Simulation summary

formula & system & method & remark & core-level Ru 3d5/2 binding-energy shift (relative to the substrate's own line) [eV] \\
\hline
clean (110)-oriented RuAl surface & surface Ru atom (bonded to 6 Al and 4 Ru, and to C of the adsorbate; 0.1 Å above the adsorbate-free surface's top heavy atom; one of 2 alike) beside intact adsorbed RuCp2, coverage 1.00 per nm² & RPBE ΔSCF on r2SCAN+rVV10 geometries & its lab check passed, but had no case like this; at best metastable, as a reacted form is lower & -0.03 \\